First-principles data

In experiments on PbS (Fm-3m), the ionisation energy is 5 eV (photoemission threshold).
Q: What does PBE give for the (001) rock salt PbS surface (film thickness 14.8 Å)?
A: The ionization potential (IP) is 4.17 eV.

Task: estimate the LDA result for a sheet of Ge6Te5S.
Answer: ionization potential (IP) 4.32 eV